r2SCAN with semicore states run on amorphous In-Ga-Zn oxide (In:Ga:Zn = 2:3:1), 102 O atoms, defect-free, quenched sample 5 (remark: such values missed their lab check; a learned potential made the glass) finished: mean size of the quadrupole coupling C_Q of ¹⁷O (over all) = 3.96 MHz, mean size of the quadrupole coupling C_Q of ¹⁷O (over the 59 bonded to 3 metals) = 4.89 MHz, mean size of the quadrupole coupling C_Q of ¹⁷O (over the 41 bonded to 4 metals) = 2.57 MHz
LAK on r2SCAN geometries run on amorphous InGaO_x (In/Ga = 1/1), defectless (remark: such values missed their lab check; a learned potential made the glass) finished: mean size of the quadrupole coupling C_Q of ¹⁷O (mean over 8 quenched samples) = 3.92 MHz, mean size of the quadrupole coupling C_Q of ¹⁷O (lowest of 8 quenched samples) = 3.66 MHz, mean size of the quadrupole coupling C_Q of ¹⁷O (highest of 8 quenched samples) = 4.12 MHz, scatter (1σ) of the mean size of the quadrupole coupling C_Q of ¹⁷O (over 8 quenched samples) = 0.17 MHz, mean size of the quadrupole coupling C_Q of ⁷¹Ga (mean over 8 quenched samples) = 16.7 MHz, mean size of the quadrupole coupling C_Q of ⁷¹Ga (lowest of 8 quenched samples) = 15.3 MHz
LAK on r2SCAN geometries run on amorphous Ga-Zn oxide (Ga:Zn = 5:1), 102 O atoms, defect-free, quenched sample 3 (remark: such values missed their lab check; a learned potential made the glass) finished: mean size of the quadrupole coupling C_Q of ¹⁷O (over all) = 4.58 MHz, mean size of the quadrupole coupling C_Q of ¹⁷O (over the 3 bonded to 2 metals) = 4.80 MHz, mean size of the quadrupole coupling C_Q of ¹⁷O (over the 84 bonded to 3 metals) = 4.86 MHz, mean size of the quadrupole coupling C_Q of ¹⁷O (over the 15 bonded to 4 metals) = 2.96 MHz
r2SCAN with semicore states run on amorphous GaZnO_x (Ga/Zn = 1/1), 90 O atoms, pristine, quenched model 3 (remark: such values missed their lab check; a learned potential made the glass) finished: mean size of the quadrupole coupling C_Q of ¹⁷O (over all) = 4.24 MHz, mean size of the quadrupole coupling C_Q of ¹⁷O (over the 63 bonded to 3 metals) = 4.96 MHz, mean size of the quadrupole coupling C_Q of ¹⁷O (over the 27 bonded to 4 metals) = 2.55 MHz